Calculated properties

BiZnSrH (112̄0) surface (P3m1), 6.7 Å film
functional: GGA-PBEsol
ionization energy: 4.2 eV

CdK₂O₂ (010) surface (Pbcn), 12.3 Å film
functional: HSE
ionization energy: 4.2 eV

NpNaCO₅ (100) surface (Pmn2₁), 4.9 Å film
functional: HSEsol
ionization energy: 5.6 eV

In₅P₂As₂Sb (010) surface (Cm), 8.6 Å film
functional: HISS
ionization energy: 5.6 eV